PET-OMat-S (machine-learned potential) predicts that a substitutional aluminum impurity in hexagonal close-packed nickel (1/36 substitution) has a substitution energy E_sub of -1.64 eV.
HSE06 predicts that P substituting for Sb (4-fold site) in BaPdZnSb2 (Cmme) (1 in 12) has a substitution energy E_sub of 0.50 eV.
BLYP gives cobalt at the palladium position (8-fold site) in rhombohedral Ti3Pd4 (R-3) (1/16 substitution) (remark: doubtful: it includes the strain energy of another functional's geometry) a substitution energy E_sub of 0.14 eV.
optB88-vdW predicts that Zn substituting for Hg in Pd5HgP (P4/mmm) (1 in 4) (remark: doubtful: it includes the strain energy of another functional's geometry) has a substitution energy E_sub of -0.74 eV.